With r²SCAN+rVV10, we obtain for trigonal scandium cadmium oxide (Sc2Cd2O) (P-3m1) a density ρ of 6.34 g/cc, a decomposition energy ΔEd (compound minus competing phases) of 111 meV per atom, an atomization energy per atom of 4.18 eV atom⁻¹ and a N(EF) of 0.51 per eV per atom. With r2SCAN meta-GGA, we obtain for monoclinic SrCaVMoO6 (Pc) a modulus of rigidity (G) of 92 GPa and a Young's modulus E of 235 GPa. With r2SCAN meta-GGA, we obtain for hexagonal HfGeC6 (P63mc) a theoretical band gap of 0.62 eV. Calculations on the (310) surface of orthorhombic CsSrAsSe4 (Pnma) with r²SCAN+rVV10 yield an E_surf of 0.28 J m⁻². Calculations on the (201) surface of tetragonal neodymium nickel antimonide (NdNiSb2) (P4/nmm) (treated as non-magnetic) with r2SCAN meta-GGA yield an E_surf of 0.85 J m⁻². With r2SCAN meta-GGA, we obtain for tetragonal barium samarium palladium oxide (BaSm2PdO5) (P4/mbm) (remark: 4f moments left out) a magnetic moment per atom of 0.00 μB/atom. Calculations on monoclinic Si14CP12H4 (Cm) with r2SCAN meta-GGA yield a density ρ of 1.88 g/cc, a decomposition energy ΔEd (compound minus competing phases) of 41 meV per atom and an atomization energy per atom of 4.11 eV atom⁻¹. With r2SCAN meta-GGA, we obtain for the (051) surface of orthorhombic FeNi2 intermetallic (Immm) an E_surf of 2.44 J m⁻².